Calculated properties

| compound | symmetry | system | measured | method | remark | result |
|---|---|---|---|---|---|---|
| NiY | - | slab cut parallel to the (001) plane, approximately 11 Å thick, with Si on the outermost Ni sites | - | DFT (PBE) | - | density of states within about 0.2 eV of the Fermi level 0.844 states/eV per atom |
| LiAg2Al | Fm-3m | neutral Li vacancy, 32-atom cell | - | r2SCAN meta-GGA | - | mean outward shift of the defect site's first shell of neighbours -0.073 Å; largest shift of a host atom 0.073 Å |
| S4SnTi (110) | Imma, no. 74 | 10.2 Å thick layer | - | DFT (PBE) | - | surface energy 0.22 J/m2 |
| GeO8SiSn2 | Pmmm, no. 47 | - | - | DFT (PBE) | - | formation energy -1.77 eV/atom |
| AlAs (110) | - | 14.1 Å thick layer | AlAs (F-43m): ionisation energy = 6 eV | HSEsol | - | ionization energy 5.84 eV |
| BAs | P63/mmc | sheet, 5 layers | - | rev-vdW-DF2 | doubtful | work function 5.16 eV |
| MoPt2-type Ni2V (001) | - | 11.3 Å thick layer | - | DFT (PBEsol) | - | surface energy 3.05 J/m2 |
| low cristobalite (O2Si) | - | (001) slab, 5.3 Å thick layer | O2Si (amorphous): electron affinity = 0.9 eV (298 K) | PBE+D3 | - | electron affinity 4.40 eV |